DFT results

orthorhombic Al1 Ga1 N1 P1 in No. 26, pressurized to 9 GPa / HSEsol / calculated minimum direct band gap 1.235 eV
BeCu2Cl4 in I-42m, at 8 GPa / HSE03 / calculated minimum direct band gap 4.049 eV
thortveitite-type Sc2Ge2O7, biaxial ε_∥ = -3%, (100) plane / r2SCAN+D3(BJ)-ATM / calculated minimum direct band gap 5.144 eV
tetragonal LuSc2InN4 (lutetium scandium indium nitride) in No. 139 / WC / calculated minimum direct band gap 0.551 eV